Computed values

Crystal; Case; Theory; Remark; Log10 of the equilibrium fractional coverage by the intact molecule, ignoring reactions (250 °C)
bare TiN(100); "dicobalt hexacarbonyl tert-butylacetylene adsorbed on a full inhibitor layer of aniline (bound by aniline → C6H6N* + ½ H2; 4.5 per nm²), less one molecule per cell,, 1.78 nm² cell, gas at 10 Pa"; transition-state theory on r2SCAN+rVV10; "not checked against measurements; with estimated vibrations"; -7.6